Simulation summary

Compound; Space group; Case; Theory; Remark; Result
Sc2Fe3Ga; No. 166; -; r²SCAN+DMFT at 600 K with a fixed double counting, paramagnetic, with an assumed rate for phonons; -; resistivity at 600 K by DMFT 107 μΩ cm
Fe2Ni9Sb; No. 164; double counting: fixed, bands: r2scan, kelvin: 600; r²SCAN+DMFT at 600 K with a fixed double counting, paramagnetic, with an assumed rate for phonons; -; resistivity at 600 K by DMFT 123 μΩ cm
La4Re6O19; I23; -; r²SCAN+DMFT at 600 K, paramagnetic, with an assumed rate for phonons; with mostly assumed scattering; "resistivity at 600 K by DMFT 519 μΩ cm; Seebeck coefficient at 600 K by DMFT 2.7 μV/K"
Fe3B2; No. 127; -; r²SCAN+DMFT at 600 K with a fixed double counting, paramagnetic, with an assumed rate for phonons; -; "resistivity at 600 K by DMFT 98 μΩ cm; Seebeck coefficient at 600 K by DMFT -0.8 μV/K"
WMn3B4; No. 6; -; r²SCAN+DMFT at 600 K with a fixed double counting, paramagnetic, with an assumed rate for phonons; -; "resistivity at 600 K by DMFT 105 μΩ cm; paramagnet's Seebeck coefficient at 600 K by DMFT 6 μV/K"
Co3Ni; No. 194; -; r²SCAN+DMFT at 600 K with a fixed double counting, paramagnetic, with an assumed rate for phonons; -; resistivity at 600 K by DMFT 39 μΩ cm
Fe3Co4Ga; No. 123; -; r²SCAN+DMFT at 600 K with a fixed double counting, paramagnetic, with an assumed rate for phonons; -; "resistivity at 600 K by DMFT 136 μΩ cm; paramagnet's Seebeck coefficient at 600 K by DMFT -8 μV/K"
Fe2MnGa; No. 123; -; r²SCAN+DMFT at 600 K with a fixed double counting, paramagnetic, with an assumed rate for phonons; -; "resistivity at 600 K by DMFT 127 μΩ cm; Seebeck coefficient at 600 K by DMFT -2.4 μV/K"
Sc2Ti2N3; C2/m; -; r²SCAN+DMFT at 600 K, paramagnetic, with an assumed rate for phonons; with mostly assumed scattering; "resistivity at 600 K by DMFT 93 μΩ cm; Seebeck coefficient at 600 K by DMFT 0.8 μV/K"
Fe4Pd5; I4/mmm; -; r²SCAN+DMFT at 600 K with a fixed double counting, paramagnetic, with an assumed rate for phonons; -; "resistivity at 600 K by DMFT 108 μΩ cm; paramagnet's Seebeck coefficient at 600 K by DMFT -10 μV/K"
Fe13Pt3; No. 221; double counting: fixed, bands: r2scan, kelvin: 600; r²SCAN+DMFT at 600 K with a fixed double counting, paramagnetic, with an assumed rate for phonons; -; "resistivity at 600 K by DMFT 79 μΩ cm; paramagnet's Seebeck coefficient at 600 K by DMFT -1 μV/K"
Fe3Co4Ge; No. 123; -; r²SCAN+DMFT at 600 K with a fixed double counting, paramagnetic, with an assumed rate for phonons; -; "resistivity at 600 K by DMFT 138 μΩ cm; paramagnet's Seebeck coefficient at 600 K by DMFT -15 μV/K"
Sm2Fe5Co12C; No. 12; -; r²SCAN+DMFT at 600 K with a fixed double counting, paramagnetic, with an assumed rate for phonons; -; "resistivity at 600 K by DMFT 92 μΩ cm; Seebeck coefficient at 600 K by DMFT 0.3 μV/K"
Cu3RuO6; R-3; -; r²SCAN+DMFT at 600 K, paramagnetic, with an assumed rate for phonons; -; "resistivity at 600 K by DMFT 326 μΩ cm; Seebeck coefficient at 600 K by DMFT -22.8 μV/K"
Zr3Co8Ga; No. 160; -; r²SCAN+DMFT at 600 K with a fixed double counting, paramagnetic, with an assumed rate for phonons; with mostly assumed scattering; "resistivity at 600 K by DMFT 99 μΩ cm; Seebeck coefficient at 600 K by DMFT -10.1 μV/K"
CuNi3O6; No. 65; -; r²SCAN+DMFT at 600 K, paramagnetic, with an assumed rate for phonons; -; resistivity at 600 K by DMFT 231 μΩ cm